DFT results

compound, space group, system, theory, remark, result
"SiO2(101) (α-cristobalite, 4.9 single silanols/nm²)", -, "band of the Si-O stretch of O bonded to Hf and Si (mixed with the Hf-O stretch of O bonded to Hf and Si; one mode per cell) at the reacting site after the step Hf-O-H* + ZrCl4 → Hf-O-ZrCl3* + HCl (earlier: HfCl4 binds at O-H and loses Cl as HCl, then H2O replaces the grafted group's Cl with OH, releasing HCl (three times)), A_cell = 1.6 nm²", r²SCAN+rVV10, not checked against measurements; the product may have lower forms, per-cell infrared absorption intensity for light polarized normal to the surface 310 km/mol
diamond cubic Si, Fd-3m, "Sn on Si's site next to interstitial C, net spin 1 μB at charge +1 and 0 μB at charge 0", HSE06, such energies were too low in their lab check, "vertical emission energy for recombination of a conduction band electron with the defect in charge state +1 0.71 eV; E_opt (vertical), electron photoionization to the conduction band from charge 0 0.92 eV; classical (Franck-Condon) emission energy for radiative hole capture at charge 0 0.22 eV; vertical absorption energy for exciting a valence band electron to the defect at charge +1 0.43 eV"